DFT results

wurtzite InN (space group #186), (10-10)-oriented surface, 12.3-Å-thick slab
functional: HSE06
computed band gap: 0.87 eV
measured: bulk InN (P63mc): band gap = 0.7 eV (300 K, direct)

monoclinic Hf2ZrTiSe8 (space group #3), 2D sheet, 1 ML
functional: LDA
computed band gap: 0.21 eV

monoclinic ZrSn2S2Se4 (space group #8), 2D sheet, 2-layer
functional: HSE12s
computed band gap: 1.06 eV

Mg5TiIr6 (space group Immm), (001) surface, 19.5 Å film
functional: HISS
computed band gap: 0.00 eV

monoclinic Hf8C2N3 (space group #12), (110)-oriented surface, 11.0-Å-thick slab
functional: HSE06
computed band gap: 0.00 eV

FrLiHgSe2 (space group I-4m2), (100) surface, 6.6 Å film
functional: r2SCAN
computed band gap: 1.11 eV

monoclinic Sn2Ge3S2Se3 (space group #8), (010)-oriented surface, 7.9-Å-thick slab
functional: PBEsol
computed band gap: 0.75 eV

orthorhombic Ca2Pd2Cu (space group #71), (100)-oriented surface, 4.2-Å-thick slab
functional: PBEsol
computed band gap: 0.00 eV

tetragonal Ca2Ir2GaGe (space group #99)
functional: PBEsol
computed band gap: 0.00 eV

tetragonal TaSiP (space group #129), (100)-oriented surface, 10.2-Å-thick slab
functional: HISS
computed band gap: 0.00 eV

trigonal YScSb2 (space group #164), (11-20)-oriented surface, 12.6-Å-thick slab
functional: PBEsol
computed band gap: 0.00 eV

hexagonal HfMoSi (space group #189)
functional: HSE06
computed band gap: 0.00 eV

monoclinic Ag2Cu3Al (space group #10), (110)-oriented surface, 9.4-Å-thick slab
functional: HSE12
computed band gap: 0.00 eV

cubic MgRuCoSi (space group #216), (110)-oriented surface, 10.3-Å-thick slab
functional: PBEsol
computed band gap: 0.00 eV

trigonal SrCaZn2Si2 (space group #164), (11-20)-oriented surface, 10.5-Å-thick slab
functional: BEEF-vdW
remark: doubtful: the gap is so narrow that the bands may be crossed or inverted
computed band gap: 0.08 eV

FeF2 (space group C2/m), (110) surface, 3.7 Å film
functional: HSE06
remark: not the ground state
computed band gap: 1.03 eV